Compound; Space group; Case; Method; Remark; Result
SnCd4Te5; R3m; -; DFT (PBEsol); -; hole mass (harmonic mean over directions) 0.587 m_e
Ga2Al2NP3; P3m1; -; r2SCAN meta-GGA; -; volume 17.7 Å³ per atom
Pt2AuTe6; P-31m; -; DFT (PBEsol); -; bulk modulus 72 GPa
orthorhombic Ta-Ru-Ag-Al compound Ta3Ru3AgAl; Pmm2, No. 25; -; r2SCAN meta-GGA; -; elastic Debye temperature 329.2 K
Ag4Sn; C2/m; -; MS-PBEl; -; volume 18.2 Å³ per atom
monoclinic cesium lead antimonide Cs3PbSb3; Cm, No. 8; -; GAM; doubtful: it includes the strain energy of another functional's geometry; formation energy -0.26 eV per atom
tetragonal Co-Pt-Ni compound CoPtNi2; P4/mmm, No. 123; -; EAM (force field); -; lowest optical phonon at the zone centre (negative if imaginary) 150.6 cm⁻¹
monoclinic In2Se3S2; Cm, No. 8; -; PBEsol+D3; doubtful: it includes the strain energy of another functional's geometry; formation energy -0.38 eV per atom
rhombohedral bismuth aluminum oxide Bi3AlO6; R3, No. 146; under 9 GPa; r2SCAN meta-GGA; -; volume 12.9 Å³ per atom
VSn4Te10; P-3m1; -; BEEF-vdW; -; "density of states within about 0.4 eV of the Fermi level 0.764 states/eV per atom; spin polarisation near the Fermi level 21.21 %; largest spin moment on one atom 2.022 μB"
tetragonal AgBGeS4; I-4, No. 82; -; PET-MAD-S 1.6 (machine-learned potential); -; bulk modulus 54 GPa
orthorhombic tin copper oxide SnCu3O4; Fmm2, No. 42; -; DFT (PBEsol); -; "lattice constant a 6.561 Å; lattice constant b 6.564 Å; lattice constant c 9.311 Å; density 6.184 g/cm³; mean distance to the nearest neighbour 2.011 Å"
tetragonal Sc-Ru-Zn compound ScRuZn5; P4/mmm, No. 123; -; MS-PBEl; doubtful: the differences between the cells may be largely numerical noise or rounding; volume 16.8 Å³ per atom
Fe3PtPdNi7; Fmmm; -; DFT (PBEsol); -; net magnetic moment 1.19 μB per atom
tetragonal lanthanum cobalt platinum silicide LaCoPtSi2; P4/nmm, No. 129; keeping the LaIrPtSi2 lattice; DFT (PBEsol); -; "elastic constant C13 93.74 GPa; elastic constant C33 158.9 GPa; elastic constant C44 68.75 GPa; largest spin moment on one atom 0.477 μB; Poisson's ratio (Hill average) 0.298; longitudinal speed of sound in a polycrystal 4.770 km/s"
PbMgS2; I-42d; -; r2SCANh; -; calculated band gap 1.87 eV
trigonal WSSe; P3m1, No. 156; (0001) biaxial strain, ε = +1.5%; HSE06+D3; -; mean electron effective mass 0.35 electron masses
tetragonal Hf-Os-In compound Hf2OsIn; P4/mmm, No. 123; keeping the Hf2FeIn lattice; DFT-LDA; -; density of states within about 0.2 eV of the Fermi level 0.683 states/eV per atom
tetragonal yttrium palladium antimonide YPdSb2; P4/nmm, No. 129; -; r2SCAN meta-GGA; -; formation energy -0.88 eV per atom
LiGaMn2O6; R3; spins alternating (0001) planes; r2SCAN0; -; calculated band gap 3.76 eV
rhombohedral LiAl2IO6; R3, No. 146; -; r2SCAN meta-GGA; -; calculated band gap 3.27 eV
monoclinic ruthenium cobalt nickel germanide RuCo2NiGe4; Pm, No. 6; -; MACE-MPA-0 (machine-learned potential); -; lowest optical phonon at the zone centre (negative if imaginary) 98.11 cm⁻¹
WS2; P-6m2; at 4.5 GPa; LDA+SOC; -; mean electron effective mass 0.47 electron masses
tetragonal Y-Ag-Zn-Ga compound Y2AgZn4Ga3; P-4m2, No. 115; -; DFT (PBEsol); -; "elastic constant C33 143.9 GPa; elastic constant C44 47.14 GPa; Poisson's ratio (Hill average) 0.293; longitudinal speed of sound in a polycrystal 4.588 km/s; transverse speed of sound in a polycrystal 2.481 km/s; elastic Debye temperature 315.6 K"